Within GGA-PBEsol, the neutral ruthenium vacancy (VRu) in Hf₂RuSi₂ in C2/m (30-atom supercell) is found to have an average DOS within approximately ±0.4 eV of the Fermi level of 0.503 states/eV per atom.
Within EAM (force field), Ti₂Pt₆Cu₃Ag in Cm (remark: doubtful: it relaxed to a cell whose proportions differ from the given one's by over 8%) is found to have a volume of 14.3 Å3/atom.
Within DFT-LDA, a nanosheet of WReS₄ is found to have a work function of 4.34 eV.
Within GGA-PBEsol, TaNbCo3Al3 in P4mm is found to have a volume of 13.6 Å3/atom.
Within GGA-PBEsol, Pd2CuSn in P4/mmm is found to have an average DOS within approximately ±0.4 eV of the Fermi level of 0.472 states/eV per atom.
Within vdW-DF2, CrWMn₂Rh₁₂ in I4/mmm (remark: doubtful: it includes the strain energy of another functional's geometry) is found to have a formation energy from the elements of -0.08 eV per atom.
Within PET-MAD-S 1.6 (machine-learned potential), a substitutional lead impurity at the gold site (PbAu) in Ca₂AuAg in Fm3̄m (substituted fraction x = 1/8) is found to have an energy of substitution of 0.04 eV.
Within r²SCAN, neutral interstitial copper (Cuᵢ) in Rb₂CdCl₂Br₂ in I4/mmm (35-atom supercell) (remark: doubtful) is found to have a net magnetic moment of the simulation cell (spin only) of 0.500 μ_B and a largest atomic spin magnetic moment of 0.046 μ_B.
Within DFT-LDA, a (001)-oriented surface of low-cristobalite BeF₂ (d_slab = 5.0 Å) is found to have a VBM depth below vacuum of 9.63 eV.
Within HSE, a neutral Mo-on-Ni antisite in double perovskite Ba2MoNiO6 in Fm-3m (40-atom cell) (remark: not the ground state) is found to have a calculated maximum gap around the Fermi energy of 1.607 eV, a calculated E_gap (HOMO-LUMO) of 0.000 eV, a net magnetic moment of the simulation cell (spin only) of 8 μ_B and a largest atomic spin magnetic moment of 1.942 μ_B.
Within BEEF-vdW, a substitutional phosphorus impurity at the oxygen site (PO) (next to 4 Ta) in Mg₃Ta₆O₁₁ in P3̄m1 (substituted fraction x = 1/22) (remark: doubtful: it includes the strain energy of another functional's geometry) is found to have an energy of substitution of 5.97 eV.
Within DFT-LDA, the neutral arsenic vacancy (VAs) (site 4 of 5) in ordered AlP₀.₁₂₅As₀.₆₂₅Sb₀.₂₅ in Cm (32-atom supercell) (remark: doubtful) is found to have a net magnetic moment of the simulation cell (spin only) of 0.111 μ_B and a largest atomic spin magnetic moment of 0.011 μ_B.
Within HSE, a (110)-oriented surface of ordered Cd₀.₅Hg₀.₅S in I4̄2d (d_slab = 6.2 Å) is found to have a VBM depth below vacuum of 6.26 eV.
A (010)-oriented surface of Na₂CuF₄ in P2₁/c (d_slab = 9.2 Å) was studied in GGA-PBEsol, where its magnetic moment equals 0.14 μB per atom.
As substituting for O (next to 2 Ti) in BaTiO3 in Amm2 (1 in 24) was studied in PBEsol+SOC (remark: doubtful: the moment doesn't fit the electron count, so bands are partly filled on this k-mesh), where its net magnetic moment of the simulation cell (spin only) equals 0.786 μ_B, its largest atomic spin magnetic moment equals 0.256 μ_B and its maximum on-site orbital magnetic moment (absolute value) equals 0.010 μ_B.
CaZnO2 in Pnma was studied in HSE, where its calculated VBM–CBM gap equals 3.77 eV.